Simulation summary

crystal	space group	theory	result
In2GeTe	I-42d	HSE06+D3	computed least direct gap 0.65 eV; density 5.71 g/cm³; energy above competing phases 47 meV/atom
tetragonal CePt2B2C	I4/mmm, #139	r²SCAN+rVV10	volume 13 Å³/atom
Pd7InAs2	I4/mmm	anisotropic Eliashberg theory in r²SCAN	superconducting temperature by anisotropic Eliashberg theory in r2SCAN, with any correction for spin-orbit coupling 0.2 K
rhombohedral SrNi4O8	R-3m, #166	r²SCAN+U	computed Kane energy of the transition across the least direct gap 0.00 eV; computed height of the onset of absorption above the band gap 0.71 eV; birefringence at 589 nm 1.613; refractive index at 589 nm 3.61
cubic ordered Mg0.75Hg0.25Te	P-43m, #215	derived from AMSET without the carriers' screening of phonons (r²SCAN's bands fitted to HSE06's, with spin-orbit coupling), and from the phonons' Boltzmann equation (r²SCAN+rVV10)	peak figure of merit with electrons at 300 K for the calculated lattice 0.0428
rhombohedral ScIn3S6	R3, #146	phonons at Γ and the response to a field (r²SCAN)	static permittivity, as AMSET was given it 19.8; polar phonon's effective energy 38 meV
monoclinic ScV2O6	Cm, #8	derived from Berry phases for the Born charges (r²SCAN+U)	largest principal Born charge of V 6.07 e
tetragonal TaMo2O6	P42/mnm, #136	HSE06, of the electrons alone, at long wavelengths	birefringence 0.028; refractive index 2.828
Bi17W3O34	P1	HSE06, on the structure from r²SCAN+U+rVV10	electronic permittivity 5.43
rhombohedral La2MgGeO6	R-3, #148	a learned potential, harmonic, on a structure that the potential relaxed and DFT didn't	lowest optical phonon at Γ (negative if imaginary) by a learned potential 46 cm⁻¹; highest phonon at Γ without the LO shift by a learned potential 752 cm⁻¹; lowest phonon among the waves that double the cell (negative if imaginary) by a learned potential 69 cm⁻¹; most imaginary phonon (negative, or 0 if there is none) by a learned potential 0 cm⁻¹; top of the phonon spectrum by a learned potential 754 cm⁻¹; mean phonon frequency by a learned potential 354 cm⁻¹
orthorhombic LaCo2AsN	Cmcm, #63	r2SCAN meta-GGA	formation energy -0.7 eV/atom
Hf4GaC2	Cmcm	r2SCAN meta-GGA	bulk modulus 175 GPa
rhombohedral Na7BiO6	R3, #146	r²SCANh	formation energy -1.4 eV/atom
cubic Ca3Pt4Cd8	Fm-3m, #225	GGA-PBEsol	magnetic moment 0.0 μB/atom
orthorhombic K2ZnSi2O6	C2221, #20	r2SCAN meta-GGA	density 3.13 g/cm³; energy above competing phases -17 meV/atom; cohesive energy 5.24 eV/atom
orthorhombic Ba2BiInS5	Cmc21, #36	r²SCAN+rVV10	formation energy -1.5 eV/atom